Calculated properties

gaseous InHF2
functional: PBE0-D3(BJ)
r(In-H) between the central atom and the ligand: 1.682 Å
r(In-F) between the central atom and the ligand: 1.935 Å
IAO net atomic charge on the central indium atom: 1.37 e
Bader charge of the central In atom: 1.69 e

gas-phase ligand-exchange reaction InF3 + AlH(CH3)2 → InHF2 + Al(CH3)2F
functional: ωB97X-D3(BJ)
In-H bond length in the first product (bond formed by the reaction): 1.68 Å
first-product Mayer bond order for the newly created In–H bond: 0.96
first product's Hirshfeld charge on indium: 0.80 e
length of the newly formed Al–F bond in the second product: 1.67 Å
Mayer bond index for the Al-F bond formed in the second product: 1.06
Al Hirshfeld charge (product 2): 0.65 e